According to LAK, RbBaSb (P63/mmc) has a calculated minimum direct band gap of 0.994 eV. According to LDA, PtCuPS2 (Cmc21) has a volume per atom of 16.0 Å³/atom. At the OFR2 level, titanium tin telluride (TiSnTe₆) (Pm, no. 6) (remark: doubtful: it includes the strain energy of another functional's geometry) shows a formation energy of -0.22 eV/atom. At the PET-OMat-S (machine-learned potential) level, Ga₂NAs (P-4m2, no. 115) (+1.5% shear deformation between [110] and [001]) shows a frequency of the lowest Γ-point optical mode (negative values denote imaginary frequencies) of 62.38 1/cm. According to SevenNet-l3i5 (machine-learned potential), the Y-Au compound YAu (Cmcm, no. 63) has a frequency of the lowest Γ-point optical mode (negative values denote imaginary frequencies) of 53.98 1/cm. At the Hartree-Fock level, MgCdZn3S5 (R3m) (+1% biaxial strain in the (0001) plane) shows a calculated E_gap of 9.47 eV. At the BLYP level, the Ru-Pt-Cu-Al compound RuPtCuAl₃ (Amm2, no. 38) shows an electronic density of states near the Fermi level (within about 0.2 eV) of 0.513 states/eV per atom. According to PBEsol, SrMg2As2 (C2/m) has a B0 of 51 GPa. According to r2SCAN, PdNiSn (P4/nmm) has a frequency of the lowest Γ-point optical mode (negative values denote imaginary frequencies) of 54.44 1/cm. At the r2SCAN level, YHfCu4 (P4/mmm) shows an electronic density of states near the Fermi level (within about 0.2 eV) of 0.388 states/eV per atom, a polarization-averaged intraband plasma energy of 3.703 eV, an intraband plasma energy for polarisation parallel to the basal plane of 4.266 eV, an intraband plasma frequency ωp (E ∥ c) of 2.177 eV, an orientation-averaged ρλ product of 19.81 10⁻¹⁶ Ω m² and a resistivity–mean free path product in the basal plane of 14.76 10⁻¹⁶ Ω m². According to PBEsol, Ga3Al4As7 (I-4m2) has a B0 of 71 GPa. According to MACE-MPA-0 (machine-learned potential), the Nb-V-Ta compound NbVTa₂ (Fm-3m, no. 225) has a volume per atom of 17.0 Å³/atom.